DFT results

Calculations on Pb2ZnSn3Se6 in C2/m (on the lattice of Pb2CdSn3Se6) with MACE-MPA-0 (machine-learned potential) yield a lowest zone-center optical phonon frequency (negative if imaginary) of -85.93 cm⁻¹.
Calculations on ZnAl in Cm, monoclinic (on the lattice of AlCu) with HSE06 yield a DOS near EF (about ±0.2 eV) of 0.303 states/eV per atom.
Calculations on HfZrBr5Cl in Cm with MS1 (remark: doubtful: it includes the strain energy of another functional's geometry) yield an E_f of -1.53 eV/atom.
With PET-OMat-S (machine-learned potential), we obtain for TlNa2PSe4 in I-42m, tetragonal a cell volume per atom of 29.5 Å³ per atom.
Calculations on PdYAs in P6_3mc, hexagonal with mBEEF yield a cell volume per atom of 19.9 Å³ per atom.
Calculations on Sn4Ga2Co2SrBa in Amm2, orthorhombic (on the lattice of BaSrPt2Ga2Sn4) with PBEsol+DMFT yield a long-time d-shell moment in the paramagnet (maximum over sites) of 0.275 μ_B, an instantaneous d-shell moment (maximum over sites) of 1.401 μ_B and a quasiparticle mass enhancement of 1.296.
With r²SCAN, we obtain for BaCuInSn2 in Imm2 (on the lattice of BaPtInSn2) an electron-phonon coupling constant λ of 0.392 and an electron mean free path at 300 K of 8.918 nm.
With PET-OMAD-S+D3(BJ) (machine-learned potential), we obtain for HRhS2 in Pmn2_1, orthorhombic (+2% biaxial strain in the (010) plane) (remark: doubtful: it relaxed to a cell whose proportions differ from the given one's by over 8%) a strain energy Es of 6.199 meV atom⁻¹ and a mean in-plane stress (negative in compression) of 3.370 GPa.
Calculations on Ba2NF in R-3m with PBEsol yield a computed energy band gap of 0.89 eV.
With HSE06, we obtain for Nb2SrCa2BaO9 in P-3m1, trigonal a maximum phonon frequency at Γ (simulation cell) of 895.4 cm⁻¹.
With PET-OMat-S+D3(BJ) (machine-learned potential), we obtain for SrCsSb in P4/nmm, tetragonal a B0 of 16 GPa.
With r²SCAN, we obtain for Sr4N2HCl in R-3m, rhombohedral an effective mass of electrons of 0.81 m0.
With PBEsol+SOC, we obtain for Au9V2Nb in P-3m1, trigonal (remark: doubtful) a computed energy band gap of 0.00 eV.
Calculations on PdTiSi in F-43m, cubic with r²SCAN yield a cell volume per atom of 16.7 Å³ per atom.
Calculations on SnZr2 in I4/mmm, tetragonal with mBEEF yield an E_f of -0.50 eV/atom.
Calculations on Zn3CdRh2 in Cmmm, orthorhombic with PBEsol (remark: without LO-TO splitting) yield a highest optical phonon frequency at Γ of 220 cm⁻¹.